With rVV10, we obtain for Hf3PtS3Se5 (P3m1) (remark: doubtful: the gap is so narrow that the bands may be inverted) an electron effective mass m* of 0.57 m₀.
With DFT-PBEsol, we obtain for CoRuW₆ (Pm-3, cubic) a lowest q = 0 optical phonon frequency ν_opt (minus sign if imaginary) of 77.55 cm-1.